Calculated properties

Compound  Space group  System  Theory  Remark  Result  experimental value
Ni2Cu3Al3  R-3m  (01-18) surface  r2SCAN meta-GGA  on (01−18), next to Ni  E_a(H2* dissociation, r2SCAN) 0.10 eV  -
Ge (germanium)  I-43m, #217  -  r2SCAN+rVV10  -  ρ_calc 4.87 g cm⁻³; energy relative to competing phases 113 meV atom⁻¹; cohesive energy E_c 3.95 eV atom⁻¹  Ge (diamond structure, Fd-3m): cohesive energy 3.85 eV per atom (single crystal); Ge (fcc, Fd-3m): density 5.32 g/cm³ (293 K)
Li2Ti7N8  P-3m1, #164  -  r2SCAN meta-GGA  -  formation enthalpy -1.73 eV atom⁻¹  -
Ti4ZnN2  Cmcm, #63  (130) face  r2SCAN meta-GGA  -  surface energy σ 1.91 J m-2  -
pyrochlore Lu2Ge2O7  Fd-3m  -  r2SCAN meta-GGA  -  ε_elec from r2SCAN 4.09  -
SrRh3O6  P21/m, #11  -  r2SCAN meta-GGA  -  ρ_calc 5.87 g cm⁻³; energy relative to competing phases 39 meV atom⁻¹; cohesive energy E_c 4.90 eV atom⁻¹; Fermi-level density of states 0.21 per eV per atom  -
Zr24IrO47  P1, #1  neutral v_O defect  r2SCAN meta-GGA  -  net magnetic moment of the vacancy supercell relative to the pristine supercell 0.00 μB  -
Ba4GaON3  Pbca, #61  -  HSE06 hybrid DFT  -  calculated band gap E_g 2.20 eV  -
Bi2SeS2  Pnma, #62  -  HSE06 hybrid DFT  -  calculated E_g (direct) 1.39 eV; calculated band-gap energy (incl. SOC) 0.94 eV  -
TaNS  P213, #198  -  r2SCAN+rVV10  -  weighted surface energy of the Wulff shape 1.34 J m-2; Wulff shape flatness 1; elongation ratio of the Wulff shape 1; Wulff crystal sphericity 0.94; formation energy E_f of 5 nm NPs -1.046 eV atom⁻¹  -
La2Gd2Si2O7S3  I41/amd  -  r2SCAN meta-GGA  -  compression modulus 118 GPa  -
Ba35GdGe15AsO4  Pm, #6  -  r2SCAN meta-GGA  -  volume 36.0 Å3/atom  -
KCa2Ni2Ru4P6  I4/mmm, #139  -  r2SCAN meta-GGA  -  volume 16.8 Å3/atom  -
Zn6PtO8  Pnnm  -  HSE06 hybrid DFT  -  volume 11.6 Å3/atom  -
SrLa2BeN3  P4/mmm, #123  -  DFT (PBEsol)  -  G-modulus 52 GPa; E-modulus 133 GPa  -
TiAs2O5  Pbcn, #60  -  HSE06 hybrid DFT  -  calculated E_g (direct) 2.53 eV; calculated band-gap energy (incl. SOC) 2.53 eV; ρ_calc 4.43 g cm⁻³; energy relative to competing phases 83 meV atom⁻¹  -